Simulation summary

We ran r²SCAN on La₉KSi₆O₂₆ [P3, No. 143] and found that its main component V_zz of the EFG tensor at K is -2.00 ×10²¹ V/m², its potassium electric field gradient (EFG) asymmetry parameter is 0.00, its size of the K NMR quadrupolar coupling C_Q is 2.92 MHz and its frequency of the uppermost K NQR line is 1.46 MHz. We ran r²SCAN on Hf3Rh4Si4 [Immm] and found that its total DOS at the Fermi energy calculated with SOC is 0.45 per eV per atom and its cohesive energy E_c including the spin-orbit interaction is 6.29 eV/atom. We ran r2SCAN with spin–orbit coupling on TlBr₃ [C2/m, No. 12] and found that its spin-orbit-induced spin splitting in the valence band is 0.00 meV, its coefficient α of the SOC-induced valence-band spin splitting is 0.00 eV Å, its energy separation of the spin-split conduction bands is 0.00 meV and its SOC-induced spin-splitting parameter α (conduction band) is 0.00 eV Å. We ran r²SCAN on Ru₂CoMn₃As₃ [Amm2, No. 38] and found that its calculated VBM–CBM gap is 0.00 eV.